Calculated properties

lithium ytterbium silicide LiYbSi [P-6m2] by r²SCAN -> formation energy -0.45 eV per atom
Fe-Cu compound Fe3Cu2 [P-3m1] by LDA (remark: doubtful: it includes the strain energy of another functional's geometry) -> formation energy 0.60 eV per atom
lithium lanthanum arsenide Li3LaAs2 [P-3m1] by GGA-PBEsol -> formation energy -1.03 eV per atom
Pt4P2O9 [Pnma] by r²SCAN -> formation energy -1.08 eV per atom
ordered Ta2.5Nb2.5Mn [Pmm2], ordering with Pmm2 symmetry, 52% of pairs unlike by GGA-PBEsol -> formation energy -0.01 eV per atom
Pb2HgS2Cl2 [C2/m] by GGA-PBEsol -> formation energy -0.66 eV per atom
chromium molybdenum oxide CrMoO6 [P4/mmm] by r²SCAN -> formation energy -1.55 eV per atom
magnesium zinc cadmium sulfide Mg4ZnCdS6 [C2] by LDA (remark: doubtful: it includes the strain energy of another functional's geometry) -> formation energy -1.25 eV per atom
C10H10I4N2Zn [P21/c] by HSE06+D3(BJ) (remark: doubtful: the cell isn't fully relaxed) -> formation energy -0.23 eV per atom
GeIrSi [Pnma] by LDA (remark: doubtful: it includes the strain energy of another functional's geometry) -> formation energy -0.32 eV per atom
HfPt2S2Se4 [P3m1] by r2SCAN+rVV10 (remark: doubtful: it includes the strain energy of another functional's geometry) -> formation energy -0.87 eV per atom
α-CO [P213] by rev-vdW-DF2 -> formation energy -0.38 eV per atom